With r2SCAN, we obtain for Pb2Mg2As2O8ClF (C2, no. 5) (remark: doubtful: the cell and its end members may not have kept one structure) a formation energy referenced to the C2/c phases of PbMgAsO4F and PbMgAsO4Cl of 10.61 meV atom⁻¹.